DFT results

Within SCAN, antifluorite Na₂O is found to have a calculated E_g^dir of 2.66 eV.
As₂Ba₃CdO₅Sc₂Zn [I4̄m2, No. 119] was studied in DFT-HSE06, where its calculated E_g^dir equals 1.56 eV.
the Li-Lu-Pt-Sn compound LiLuPtSn [F4̄3m, No. 216] was studied in r2SCAN+rVV10, where its calculated E_g^dir equals 1.50 eV.
the lithium fluoride LiF [P6₃/mmc, No. 194] was studied in DFT-HSE06, where its calculated E_g^dir equals 11.53 eV. In the lab, LiF (Fm-3m) shows a band gap of 13.7 eV (single crystal, optical absorption).
Within DFT-HSE06, ClCsO₄ [Cm, No. 8] is found to have a calculated E_g^dir of 2.80 eV and a calculated band gap including spin-orbit coupling of 2.78 eV.
Within r2SCAN+rVV10, Nb2O4(SeO3) [P21] (no spin) is found to have a calculated E_g^dir of 3.00 eV.
Within DFT-HSE06, Ga₂H₄K₃MnO₁₀ [Cm, No. 8] is found to have a calculated E_g^dir of 1.63 eV and a calculated band gap including spin-orbit coupling of 1.53 eV.
Within DFT-HSE06, BSe₂ [Pnma, No. 62] is found to have a calculated E_g^dir of 2.75 eV.
GeSbSe4 [C2/c] was studied in r2SCAN+rVV10, where its calculated E_g^dir equals 1.76 eV.
Within r2SCAN+rVV10, Ge₂S₆Te [P2₁/c, No. 14] is found to have a calculated E_g^dir of 1.99 eV.
Within DFT-HSE06, GeH₆K₂ [Fm3̄m, No. 225] is found to have a calculated E_g^dir of 2.44 eV.
Within DFT-HSE06, Cs2Hg(TeO3)2 [C2/m] is found to have a calculated E_g^dir of 4.32 eV and a calculated band gap including spin-orbit coupling of 4.17 eV.
BeGa₂GeN₄ [C222₁, No. 20] was studied in DFT-r2SCAN, where its calculated E_g^dir equals 2.97 eV.
Within r2SCAN+U, BiFe₄O₉Sb [Pmc2₁, No. 26] is found to have a calculated E_g^dir of 2.55 eV.
Within DFT-r2SCAN, the barium copper cobalt nitride Ba₂CuCoN₂ [Pbcm, No. 57] is found to have a calculated E_g^dir of 0.14 eV.
Within DFT-HSE06, G-type La₂O₇Si₂ is found to have a calculated E_g^dir of 7.01 eV, a D_calc of 4.67 g/cm^3 and an energy relative to competing phases of -42 meV/atom. In the lab, it shows a density of 4.85 g/cm³ (monoclinic).